Calculations on cyclo[CH2CH2CH2CH2CH2]* + * → cyclo[CH2CH2CH2CH2CH]* + H* over Rh(211) with harmonic transition-state theory on r2SCAN+rVV10//rev-vdW-DF2 (remark: the same calculation in rev-vdW-DF2 missed its lab check on barriers; the slab's lower magnetic state isn't used) yield a log10 k_fwd (s⁻¹) at 200 °C of 10.7, a log10 k_fwd (s⁻¹) at 300 °C of 11.0, a log10 k_fwd (s⁻¹) at 400 °C of 11.2, a log10 of the reverse rate coefficient in s⁻¹ per surface site at 300 °C, for unit coverages of the reacting species of 5.3 and a log10 γ at 300 °C, γ = reaction probability per gas-surface collision of 0.0.
Calculations on the reaction Ir(EtCp)(cod)* → Ir(cod)* + (EtCp)* on Ir(111) precovered with 5.0 O per nm² (1.61 nm² cell, cod: 1,5-cyclooctadiene) with harmonic transition-state theory on rev-vdW-DF2 (remark: this method missed its lab check on clean surfaces' barriers; the saddle is mainly another motion than the bond's breaking; may be too fast, as any rise to the separated fragments isn't counted) yield a log10 k_fwd (s⁻¹) at 200 °C of 1.9, a log10 k_fwd (s⁻¹) at 300 °C of 3.9 and a log10 k_fwd (s⁻¹) at 400 °C of 5.3.
With harmonic transition-state theory on rev-vdW-DF2, we obtain for the reaction Al(Me-amd)Cl* → Al(Me-amd)* + Cl* on Al-terminated RuAl(100) (Me-amd: N,N'-dimethylacetamidinate) (remark: this method missed its lab check on barriers) a log10 k_fwd (s⁻¹) at 200 °C of 8.6, a log10 k_fwd (s⁻¹) at 300 °C of 9.5, a log10 k_fwd (s⁻¹) at 400 °C of 10.1 and a log10 of the reverse rate coefficient in s⁻¹ per surface site at 300 °C, for unit coverages of the reacting species of 10.7.
Calculations on the reaction MoF6* + SiH3* → MoF5* + SiH3F* on Mo(110) with harmonic transition-state theory on rev-vdW-DF2 (remark: this method missed its lab check on barriers; an adsorbed state has a lower form, perhaps behind a barrier; only an estimate, as no saddle converged) yield a 200 °C forward rate constant per site at unit coverages, log10(k/s⁻¹) of -1.0, a 300 °C forward rate constant per site at unit coverages, log10(k/s⁻¹) of 1.3 and a 400 °C forward rate constant per site at unit coverages, log10(k/s⁻¹) of 3.0.
With harmonic transition-state theory on r2SCAN+rVV10//rev-vdW-DF2, we obtain for dissociation of adsorbed CH2NH into CHNH* and H* on Si-terminated NiSi2(111) (remark: the same calculation in rev-vdW-DF2 missed its lab check on barriers) a log10 k_fwd (s⁻¹) at 200 °C of 3.5, a log10 k_fwd (s⁻¹) at 300 °C of 5.1, a log10 k_fwd (s⁻¹) at 400 °C of 6.2, a log10 of the reverse rate coefficient in s⁻¹ per surface site at 300 °C, for unit coverages of the reacting species of 7.4 and a log10 γ at 300 °C, γ = reaction probability per gas-surface collision of -0.1.
With harmonic transition-state theory on r2SCAN+rVV10//rev-vdW-DF2, we obtain for the reaction MoCl5* → MoCl4* + Cl* on Si-terminated tetragonal MoSi2(112) precovered with 19.4 Mo per nm² (1.24 nm² cell) (remark: the same calculation in rev-vdW-DF2 missed its lab check on clean surfaces' barriers; the surface itself rearranges; the layer rearranges into a lower form than its reference; an adsorbed state may be short-lived; it may split as it lands; the saddle has no imaginary mode on a rigid slab; may be too fast, as any rise to the separated fragments isn't counted; further bonds break past the saddle) a log10 k_fwd (s⁻¹) at 200 °C of 10.2, a log10 k_fwd (s⁻¹) at 300 °C of 10.6 and a log10 k_fwd (s⁻¹) at 400 °C of 11.0.
With harmonic transition-state theory on RPBE//rev-vdW-DF2, we obtain for the NH3* + O* -> NH2* + OH* step on the Si-terminated TaSi2(10-12) slab (remark: the surface itself rearranges; the barrier may be too low, as DFT didn't follow the whole path) a 200 °C forward rate constant per site at unit coverages, log10(k/s⁻¹) of 6.0, a 300 °C forward rate constant per site at unit coverages, log10(k/s⁻¹) of 7.1 and a 400 °C forward rate constant per site at unit coverages, log10(k/s⁻¹) of 7.9.
Calculations on the reaction RuO(acac)* → Ru(acac)* + O* on Ru(0001) (acac: acetylacetonate) with harmonic transition-state theory on RPBE//rev-vdW-DF2 yield a log10 k_fwd (s⁻¹) at 200 °C of 13.0, a log10 k_fwd (s⁻¹) at 300 °C of 13.1, a log10 k_fwd (s⁻¹) at 400 °C of 13.1 and a log10 of the reverse rate coefficient in s⁻¹ per surface site at 300 °C, for unit coverages of the reacting species of 3.8.